DFT results

* La4Te3SeCl4 (Fmm2): r²SCAN+D3(BJ) energy of formation -2.27 eV/atom